First-principles data

With PBEsol, we obtain for the cesium bismuth sulfide CsBiS<sub>2</sub> [R3m, #160] an elastic constant C13 of 26.02 GPa, an elastic constant C33 of 76.59 GPa, an elastic constant C44 of 21.27 GPa, a Poisson's ratio (Hill average) of 0.280, a longitudinal speed of sound in a polycrystal of 3.458 km/s and a transverse speed of sound in a polycrystal of 1.912 km/s.
Calculations on intermetallic NbMoCo<sub>6</sub> [P4/mmm, #123] with PBEsol yield an elastic constant C13 of 200.7 GPa, an elastic constant C33 of 353.7 GPa, an elastic constant C44 of 159.0 GPa, a largest spin moment on one atom of 0.946 μB, a Poisson's ratio (Hill average) of 0.293 and a longitudinal speed of sound in a polycrystal of 6.516 km/s.
With r2SCAN, we obtain for intermetallic MgYAg<sub>2</sub> [P4/mmm, #123] an elastic constant C13 of 59.21 GPa, an elastic constant C33 of 101.8 GPa, an elastic constant C44 of 31.07 GPa, a Poisson's ratio (Hill average) of 0.332, a longitudinal speed of sound in a polycrystal of 3.946 km/s and a transverse speed of sound in a polycrystal of 1.977 km/s.
With PBEsol, we obtain for the vanadium sulfide VS [I4<sub>1</sub>md, #109] (on the lattice of NbS) an elastic constant C13 of 35.31 GPa, an elastic constant C33 of 165.2 GPa, an elastic constant C44 of 63.99 GPa, a Poisson's ratio (Hill average) of 0.178, a longitudinal speed of sound in a polycrystal of 6.134 km/s and a transverse speed of sound in a polycrystal of 3.839 km/s.
With r2SCAN, we obtain for wurtzite MgTe an elastic constant C13 of 25.41 GPa, an elastic constant C33 of 62.63 GPa, an elastic constant C44 of 11.78 GPa, a Poisson's ratio (Hill average) of 0.341, a longitudinal speed of sound in a polycrystal of 3.863 km/s and a transverse speed of sound in a polycrystal of 1.898 km/s.
Calculations on BaAl2Hf2O8 [P-3] with PBEsol yield an elastic constant C13 of 53.68 GPa, an elastic constant C33 of 95.16 GPa, an elastic constant C44 of 20.23 GPa, a Poisson's ratio (Hill average) of 0.351, a longitudinal speed of sound in a polycrystal of 4.599 km/s and a transverse speed of sound in a polycrystal of 2.201 km/s.
With r2SCAN, we obtain for Zn<sub>2</sub>SbMn<sub>3</sub>O<sub>8</sub> [R-3m, #166] (remark: not the ground state) an elastic constant C13 of 103.6 GPa, an elastic constant C33 of 288.8 GPa, an elastic constant C44 of 55.19 GPa, a largest spin moment on one atom of 4.046 μB, a Poisson's ratio (Hill average) of 0.334 and a longitudinal speed of sound in a polycrystal of 6.501 km/s.
Calculations on the zirconium telluride ZrTe<sub>2</sub> [R-3m, #166] with LDA yield an elastic constant C13 of 16.56 GPa, an elastic constant C33 of 48.05 GPa, an elastic constant C44 of 5.32 GPa and a Poisson's ratio (Hill average) of 0.315.
Calculations on intermetallic TaCr<sub>4</sub>Al<sub>3</sub> [P4/mmm, #123] with r2SCAN yield an elastic constant C13 of 84.84 GPa, an elastic constant C33 of 245.4 GPa, an elastic constant C44 of 126.0 GPa, a largest spin moment on one atom of 2.947 μB, a Poisson's ratio (Hill average) of 0.204 and a longitudinal speed of sound in a polycrystal of 6.327 km/s.
Calculations on Cu<sub>2</sub>Cr<sub>3</sub>SbS<sub>8</sub> [R-3m, #166] with r2SCAN yield an elastic constant C13 of 59.94 GPa, an elastic constant C33 of 175.8 GPa, an elastic constant C44 of 43.60 GPa, a largest spin moment on one atom of 2.864 μB, a Poisson's ratio (Hill average) of 0.288 and a longitudinal speed of sound in a polycrystal of 5.929 km/s.
With PBEsol, we obtain for intermetallic Ni<sub>2</sub>Co<sub>4</sub>Al<sub>3</sub> [P-3m1, #164] an elastic constant C13 of 86.13 GPa, an elastic constant C33 of 399.0 GPa, an elastic constant C44 of 46.63 GPa, a largest spin moment on one atom of 1.001 μB, a Poisson's ratio (Hill average) of 0.377 and a longitudinal speed of sound in a polycrystal of 5.940 km/s.
With PBEsol, we obtain for kesterite Ag<sub>2</sub>ZnSiS<sub>4</sub> an elastic constant C13 of 63.64 GPa, an elastic constant C33 of 86.22 GPa, an elastic constant C44 of 24.40 GPa, a Poisson's ratio (Hill average) of 0.370, a longitudinal speed of sound in a polycrystal of 4.751 km/s and a transverse speed of sound in a polycrystal of 2.155 km/s.